First-principles data

[rVV10] lizardite-1T (Mg3H4Si2O9): ΔHf = -2.4 eV atom⁻¹; vs measured: Mg3H4Si2O9 (antigorite): formation enthalpy = -4361 kJ/mol (298.15 K)
[r²SCAN] SnGe4 in #88, (110) face, hydrogen-terminated film, 9.8 Å thick: surface energy referenced to the bulk and molecular H2 = 0.477 J m⁻²
[HSE] Ni6CoHf2, film, in (001) orientation,, approximately 12 Å thick, indexed in the ordered unit cell, with Pt on the outermost Ni sites: DOS within ~0.2 eV of EF = 0.295 states/eV per atom, spin polarization around the Fermi energy = -5.83 %, largest on-site spin moment = 1.941 μB
[HSE] palladosilicide (dipalladium silicide), rhenium substituting for silicon (site 2 of 2), 11.1% Re doping: DOS within ~0.4 eV of EF = 0.227 states/eV per atom